Calculated properties

Formula, Space group, Method, Result
In2Bi3, P1, r2SCAN+rVV10, avg. Bader vol. (In) 26.5 Å³; avg. Bader vol. (Bi) 34.7 Å³
Sc3PtSi3, Pnma, r2SCAN, avg. Bader vol. (Sc) 11.4 Å³; avg. Bader vol. (Pt) 25.8 Å³; avg. Bader vol. (Si) 20.1 Å³
MgZn11Al, C2/m, r2SCAN, avg. Bader vol. (Mg) 7.1 Å³; avg. Bader vol. (Zn) 16.3 Å³; avg. Bader vol. (Al) 11.3 Å³
NiCN2 (nickel carbodiimide), P6_3/mmc, r2SCAN, avg. Bader vol. (Ni) 8.9 Å³; avg. Bader vol. (C) 5.8 Å³; avg. Bader vol. (N) 12.2 Å³
ScW2, Fd-3m, r2SCAN, avg. Bader vol. (Sc) 11.1 Å³; avg. Bader vol. (W) 22.0 Å³
SrSc4Al5, P4/mmm, r2SCAN, avg. Bader vol. (Sr) 20.2 Å³; avg. Bader vol. (Sc) 12.8 Å³; avg. Bader vol. (Al) 27.8 Å³
Ba3MgRuIrO9, P-3m1, r2SCAN, avg. Bader vol. (Ba) 21.9 Å³; avg. Bader vol. (Mg) 4.6 Å³; avg. Bader vol. (Ru) 9.7 Å³; avg. Bader vol. (Ir) 11.0 Å³; avg. Bader vol. (O) 12.7 Å³
C16H14O7, P-1, r2SCAN+rVV10, avg. Bader vol. (C) 8.9 Å³; avg. Bader vol. (H) 6.1 Å³; avg. Bader vol. (O) 15.8 Å³
K2Nb3Cl9, C2/m, r2SCAN+rVV10, avg. Bader vol. (K) 21.4 Å³; avg. Bader vol. (Nb) 13.8 Å³; avg. Bader vol. (Cl) 29.2 Å³
Na2CoTeO6, Cc, r2SCAN+U, avg. Bader vol. (Na) 8.0 Å³; avg. Bader vol. (Co) 6.7 Å³; avg. Bader vol. (Te) 8.8 Å³; avg. Bader vol. (O) 14.2 Å³
TiNi3Al2, P-3m1, r2SCAN, avg. Bader vol. (Ti) 9.3 Å³; avg. Bader vol. (Ni) 17.0 Å³; avg. Bader vol. (Al) 6.6 Å³
Y6CS5, C2/m, r2SCAN, avg. Bader vol. (Y) 15.0 Å³; avg. Bader vol. (C) 21.6 Å³; avg. Bader vol. (S) 26.9 Å³